Cr-substituted wurtzite AlN (4.17% cation-site substitution), zero external stress, random alloy modelled by one Al46Cr2N48 SQS / r2SCAN+rVV10 / ECN of Al: 4.0 / average first-shell bond length of Al: 1.890 Å / ECN of Cr: 4.0 / average first-shell bond length of Cr: 1.966 Å / ECN of N: 4.0 / average first-shell bond length of N: 1.892 Å
wz-AlN:Zn,Ti with 16.7% Zn and 16.7% Ti as percentages of all cation sites, (0001) film, biaxial strain ε = -1%, one quasi-random cation arrangement in an Al32Zn8Ti8N48 cell / r2SCAN+rVV10 / ECN of Al: 3.9 / average first-shell bond length of Al: 1.882 Å / ECN of Zn: 3.9 / average first-shell bond length of Zn: 2.013 Å / ECN of Ti: 3.9 / average first-shell bond length of Ti: 1.913 Å
B-substituted wurtzite AlN (4.17% cation-site substitution), (0001) film, biaxial strain ε = -2%, one quasi-random cation arrangement in an Al46B2N48 cell / r2SCAN+rVV10 / ECN of Al: 4.0 / average first-shell bond length of Al: 1.867 Å / ECN of B: 4.0 / average first-shell bond length of B: 1.648 Å / ECN of N: 3.9 / average first-shell bond length of N: 1.850 Å
AlN in the flat-layer P6_3/mmc-type hexagonal structure (planarity imposed), 8.33% of cation sites occupied by Lu, ε_xx = ε_yy = -2% referred to the wurtzite phase's (0001) plane, one SQS realization, Al44Lu4N48 / r2SCAN+rVV10 / ECN of Al: 3.2 / average first-shell bond length of Al: 1.779 Å / ECN of Lu: 4.2 / average first-shell bond length of Lu: 2.067 Å / ECN of N: 3.1 / average first-shell bond length of N: 1.785 Å